Simulation summary

DFT-r2SCAN run on orthorhombic Ba₂ScGaO₅ [Imma] finished: averaged Ba self-IFC = 116 N/m, averaged Sc self-IFC = 215 N/m, averaged Ga self-IFC = 378 N/m, averaged O self-IFC = 163 N/m
r2SCAN+rVV10 run on monoclinic MgGaAlTe₂Se₂ [C2] finished: averaged Mg self-IFC = 83 N/m, averaged Ga self-IFC = 141 N/m, averaged Al self-IFC = 157 N/m, averaged Te self-IFC = 116 N/m, averaged Se self-IFC = 120 N/m